{"compound": "Na2Si2S5", "space_group": "#63", "system": "absolute temperature 300 K", "method": "r2SCAN", "median mean free path of heat-carrying phonons [nm]": 9.5, "median velocity of the phonons responsible for heat conduction [km s⁻¹]": 1.9, "median heat-carrier lifetime [ps]": 5.0}